- [Pb(H2O)6]²⁺ + C2H3N3 ⇌ [Pb(C2H3N3)(H2O)5]²⁺ + H2O in water, ligand, in any protonation state: 1,2,4-triazole: DLPNO-CCSD(T)/CBS//B3LYP-D4 plus ωB97M-V/SMD solvation with no outer waters (remark: the same calculation in ωB97M-V/SMD missed its lab check; the method's mean absolute error on like measurements is 9.5 log units) decadic logarithm of the complexation constant at 25 °C -0.9
- [Zn(H2O)6]²⁺ + C2H3N ⇌ [Zn(C2H3N)(H2O)5]²⁺ + H2O in water, ligand, in any protonation state: acetonitrile: ωB97M-V/SMD//B3LYP-D4 with no outer waters (remark: this method missed its lab check; the method's mean absolute error on like measurements is 8.1 log units) decadic logarithm of the complexation constant at 25 °C -0.6, standard Gibbs energy of reaction (ΔrG°) at 25 °C 3.3 kJ/mol
- complexation equilibrium [Cr(HO2)(H2O)5]²⁺ + HO2⁻ ⇌ [Cr(HO2)2(H2O)4]⁺ + H2O in water, ligand, in any protonation state: peroxide: LC-ωPBE-D3(BJ)/SMD//B3LYP-D4 with no outer waters (remark: the same calculation in ωB97M-V/SMD missed its lab check; the method's mean absolute error on like measurements is 8.8 log units) decadic logarithm of the complexation constant at 25 °C 18.3
- the aqueous equilibrium [Bi(H2O)8]³⁺ + C2H6O7P2²⁻ ⇌ [Bi(C2H6O7P2)(H2O)6]⁺ + 2 H2O, ligand, in any protonation state: 1-hydroxyethane-1,1-diphosphonate: ωB97M-V/SMD//B3LYP-D4 with no outer waters (remark: this method missed its lab check; the method's mean absolute error on like measurements is 8.1 log units) decadic logarithm of the complexation constant at 25 °C 19.0, standard Gibbs energy of reaction (ΔrG°) at 25 °C -108.5 kJ/mol
- reaction of [Ru(H2O)6]³⁺ with CH3S⁻ in water to give [Ru(CH3S)(H2O)5]²⁺ and H2O, ligand, in any protonation state: methanethiolate: ωB97M-V/C-PCM//B3LYP-D4 with no outer waters (remark: the same calculation in ωB97M-V/SMD missed its lab check) decadic logarithm of the complexation constant at 25 °C 39.9
- reaction of [Al(H2O)6]³⁺ with H2NSO3⁻ in water to give [Al(H2NSO3)(H2O)5]²⁺ and H2O, ligand, in any protonation state: sulfamate: DLPNO-CCSD(T)/CBS//B3LYP-D4 plus ωB97M-V/SMD solvation with no outer waters (remark: the same calculation in ωB97M-V/SMD missed its lab check; the method's mean absolute error on like measurements is 9.5 log units) decadic logarithm of the complexation constant at 25 °C 3.9
- aqueous-phase ligand substitution ([Cu(H2O)4]⁺ + C3H10N2 → [Cu(C3H10N2)(H2O)]⁺ + 3 H2O), ligand, in any protonation state: 1,3-diaminopropane: DLPNO-CCSD(T)/CBS//B3LYP-D4 plus ωB97M-V/SMD solvation with no outer waters (remark: the same calculation in ωB97M-V/SMD missed its lab check; the method's mean absolute error on like measurements is 9.5 log units) decadic logarithm of the complexation constant at 25 °C 14.8
- complexation equilibrium [Fe(H2O)6]²⁺ + C2H6O7P2²⁻ ⇌ [Fe(C2H6O7P2)(H2O)4] + 2 H2O in water, ligand, in any protonation state: 1-hydroxyethane-1,1-diphosphonate: ωB97M-V/C-PCM//B3LYP-D4 with no outer waters (remark: the same calculation in ωB97M-V/SMD missed its lab check) decadic logarithm of the complexation constant at 25 °C 22.2